[HSE06 ΔSCF] monoclinic HfO2(001) on amorphous SiO2, Si atom (bonded to 4 O at 1.60 to 1.65 Å; 3.5 Å from the defect's centre; 4.3 Å into the amorphous SiO2 from the interface) at interstitial H (charge +1; 6.7 Å into the amorphous SiO2 from the interface) in a stack (remark: atoms' shifts narrowly missed their lab check; one small model of the interface; the frozen core made Si's shifts 12% too large in test molecules): Si 2p BE shift vs. the same atom without the defect = 0.82 eV